Formula  Theory  Remark  Result
homogeneous gas reaction in which RhCl3 oxidatively adds CH3CH2I to afford Rh(C2H5)Cl3I  ωB97M-V//ωB97X-D3(BJ)  this method missed its lab check on activation energies; a ground state's spin is unsure; backside and radical paths weren't searched  enthalpy of the singlet transition state relative to the separated reactants at 298 K 41.5 kJ/mol
gas-phase reaction Zn(C2H5)2 → ZnH(C2H5) + C2H4  ωB97M(2)//PBE0-D3(BJ)  the same calculation in ωB97M-V missed its lab check on main-group barriers  activation enthalpy at 298 K (one step) 189.8 kJ/mol
gas-phase formation of TaH3(CH3O)2 and AlH2(CH3O) from TaH2(CH3O)3 and AlH3 via ligand exchange  PBE0-D3(BJ)//ωB97X-D3(BJ)  not checked against measurements; the saddle lies below the separated products  enthalpy of the singlet transition state relative to the separated reactants at 298 K -116.8 kJ/mol
abstraction Zn(CH3)2(g) + NH2(g) → Zn(CH2)(CH3)(g) + NH3(g)  ωB97M-V//ωB97X-D3(BJ)  this method missed its lab check on activation energies  ΔH‡(298 K) relative to separated reactants on the doublet surface 32.3 kJ/mol
reaction of Ga(C2H5)F2 with HF to form GaF3 and C2H6 in the gas phase  PW6B95-D3(BJ)//ωB97X-D3(BJ)  the same calculation in ωB97M-V missed its lab check on activation energies  enthalpy of the singlet transition state relative to the separated reactants at 298 K 49.5 kJ/mol
the gas-phase abstraction Ga(C2H5)3 + NH2 → Ga(CH3CH)(C2H5)2 + NH3  PBE0-D3(BJ)//ωB97X-D3(BJ)  the same calculation in ωB97M-V missed its lab check on activation energies  ΔH‡(298 K) relative to separated reactants on the doublet surface -28.0 kJ/mol
reaction of ReCl5 with CH3OH to form Re(CH3O)Cl4 and HCl in the gas phase  ωB97M-V//ωB97X-D3(BJ)  this method missed its lab check on activation energies; strong spin-orbit coupling is left out  transition-state enthalpy relative to the separated reactants at 298 K for the triplet pathway -2.8 kJ/mol
gas-phase ligand exchange via proton transfer IrF6 + CH3C(O)OH → Ir(CH3C(O)O)F5 + HF  PW6B95-D3(BJ)//ωB97X-D3(BJ)  the same calculation in ωB97M-V missed its lab check on activation energies; strong spin-orbit coupling is left out  298 K activation enthalpy along the spin-quartet route from the free reactants 117.1 kJ/mol